Computed values

crystal	symmetry	case	method	strain normal to the (0001) plane [%]
MnFeGe2	P6/mmm	+0.5% biaxial strain in the (0001) plane	LDA	-0.262
VHfCN	R3m	-0.5% biaxial strain in the (0001) plane	PBEsol	0.329
CdI2-type stannic selenide	-	-1.2% biaxial strain parallel to (0001)	PBE+D3(BJ)	1.278
rhombohedral ordered Hf₀.₆Ti₀.₄N	R3̄m, rhombohedral	-1.6% biaxial strain parallel to (0001)	PBE	1.263
trigonal Mo₃TaS₄Se₄	P3m1, trigonal	-1% biaxial strain parallel to (0001)	rev-vdW-DF2	0.409
CuPt-ordered In2PAs	R3m	-2% biaxial strain in the (0001) plane	PBEsol	1.256
trigonal AuAg₃I₄	P3m1, trigonal	-0.5% biaxial strain parallel to (0001)	PBE+D3(BJ)	0.350
rhombohedral GaSc₂Y₂N₅	R3m, rhombohedral	-3% biaxial strain parallel to (0001)	PBEsol	1.557
trigonal Al₃P₂As	P3m1, trigonal	-2.4% biaxial strain parallel to (0001)	PBEsol	1.382
2H-niobium(IV) selenide	-	-0.5% biaxial strain parallel to (0001)	r2SCAN+D3(BJ)	0.308
NaAgClBr	R3m	+1% biaxial strain in the (0001) plane	PBE	-1.145
trigonal Nb₂TaNa₃O₉	P3̄m1, trigonal	+2% biaxial strain parallel to (0001)	PBE	-1.800
rhombohedral Ge₄Si₃	R3m, rhombohedral	-1.2% biaxial strain parallel to (0001)	PBEsol	0.503
Sr6GaN5	P63/mcm	+2% biaxial strain in the (0001) plane	PBEsol	-0.829
trigonal Al₂Ni	P3̄m1, trigonal	+1% biaxial strain parallel to (0001)	r²SCAN	-0.335
trigonal AlGaNAs	P3m1, trigonal	-1.6% biaxial strain parallel to (0001)	PBEsol	0.800
rhombohedral ordered LiTa₀.₅Nb₀.₅O₃	R3̄, rhombohedral	-3% biaxial strain parallel to (0001)	PBEsol	2.237
trigonal ordered W₀.₅Mo₀.₅SSe	P3m1, trigonal	-2% biaxial strain parallel to (0001)	PBE+D3(BJ)	0.734
LiAlSn2O6	R3	+1.2% biaxial strain in the (0001) plane	PBEsol	-0.744
hexagonal La2O3	P-3m1	+2.25% biaxial strain in the (0001) plane	PBEsol	-2.949
MoSeTe	P-6m2	-1% biaxial strain in the (0001) plane	PBE+D3(BJ)	0.436
rhombohedral ordered In₀.₅Ga₀.₅P₀.₅Sb₀.₅	R3m, rhombohedral	-1.5% biaxial strain parallel to (0001)	PBEsol	0.968
trigonal PtVSSe₃	P3m1, trigonal	+0.8% biaxial strain parallel to (0001)	PBE+D3(BJ)	-0.887
Cd4Zn2SSe5	P3m1	-1% biaxial strain in the (0001) plane	r²SCAN	0.775
rhombohedral ordered Ga₀.₅Al₀.₅P	R3m, rhombohedral	+2.4% biaxial strain parallel to (0001)	PBEsol	-1.175
rhombohedral SnTi₂MnO₆	R3, rhombohedral	+1% biaxial strain parallel to (0001)	PBEsol	-0.845
Hf3Ti2Ga3	P63/mcm	-1.6% biaxial strain in the (0001) plane	PBEsol	0.842
Hf2ZrSe4Te2	P3m1	+1% biaxial strain in the (0001) plane	r2SCAN+D3(BJ)	-0.508
Sn4S5Se3	P3m1	+0.8% biaxial strain in the (0001) plane	PBE+D3(BJ)	-0.674
trigonal ordered Hg₀.₅Zn₀.₅Se	P3m1, trigonal	+1% biaxial strain parallel to (0001)	r²SCAN	-0.747
trigonal Sn₂TiS₄Se₂	P3̄m1, trigonal	+0.8% biaxial strain parallel to (0001)	PBE+D3(BJ)	-0.587
rhombohedral PtCo₃Rh	R3m, rhombohedral	+0.8% biaxial strain parallel to (0001)	PBEsol	-0.482